Calculated properties

Cd<sub>3</sub>HgTe<sub>4</sub> in P-43m, No. 215 was studied in r2SCAN+D3(BJ) (remark: doubtful: it includes the strain energy of another functional's geometry), where its enthalpy of mixing ΔH<sub>mix</sub> from the F-43m end members CdTe and HgTe equals 3.444 meV per atom.
CdHgTe<sub>2</sub> in P-4m2, No. 115 was studied in Stillinger-Weber (force field), where its enthalpy of mixing ΔH<sub>mix</sub> from the F-43m end members CdTe and HgTe equals 0.02 meV per atom.